Computed values

formula  symmetry  functional  remark  energy of mixing ΔE$_{mix}$ (reference states: Rb$_2$HfCl$_6$ and Cs$_2$HfCl$_6$, both in space group R$\bar{3}$) [meV atom⁻¹]
CsRbHfCl$_6$  F$\bar{4}$3m  AM05  doubtful: it includes the strain energy of another functional's geometry  1.416